Calculated properties

cubic AgCuYCa in No. 216
functional: TPSS
computed band gap: 0.0 eV

tetragonal GaTi2HfB in No. 123
functional: HSE
computed band gap: 0.0 eV

SrPdFeGe2 in F222
functional: HSE
remark: doubtful: the cell isn't fully relaxed
computed band gap: 0.0 eV

rhombohedral GaTa2B in No. 160
functional: WC
computed band gap: 0.0 eV

cubic Ti3ZrC4 in No. 221
functional: HSE
computed band gap: 0.0 eV

orthorhombic PdNb2 in No. 69, -0.5% biaxial strain in the (100) plane
functional: HSE
computed band gap: 0.0 eV

LuAlO3 in R-3c
functional: r²SCANh
computed band gap: 6.9 eV

tetragonal GaHg2CuSe4 in No. 82, +1.5% shear strain between [110] and [001]
functional: HSE
computed band gap: 0.4 eV